compound  symmetry  functional  result
tetragonal CdCl2  #122  r2SCAN meta-GGA  lowest Γ-point phonon frequency excluding acoustic modes (imaginary reported as negative) 43.41 cm-1
rhombohedral HgS2Sn  #160  HSE06 hybrid DFT  theoretical smallest valence-to-conduction band gap at the same k-point 1.344 eV